Simulation summary

hydroxylated (0001) surface of α-quartz SiO2 with 9.7 geminal silanol groups nm⁻², etch step (*O)2Si(OH)2 + HF(g) → (*O)2SiF(OH) + H2O(g) (HF replacing OH), lateral cell area of 1.44 nm²
functional: RPBE//r²SCAN+rVV10
remark: not checked against measurements
adsorption energy before reaction (negative if bound): -0.29 eV
reaction energy (from the separated reactants to the separated products): -0.16 eV
reaction energy (from the separated reactants to the separated products, at the best site found): -0.20 eV
reaction energy (from the separated reactants to the adsorbed products, before desorption): -0.41 eV
desorption energy of the gaseous product: 0.25 eV

H/Si(001)-(2×1) with unrebonded SB-type steps, reaction AsH3(g) + H* → AsH2* + H2(g) (exchange with a surface group; the two bonds swap partners) at a surface Si atom at a step's edge, 4.73 nm² slab cell
functional: RPBE//r²SCAN+rVV10
remark: not checked against measurements
adsorption energy before reaction (negative if bound): 0.16 eV
reaction energy (from the separated reactants to the separated products): 0.10 eV
reaction energy (from the separated reactants to the adsorbed products, before desorption): 0.10 eV
desorption energy of the gaseous product: 0.00 eV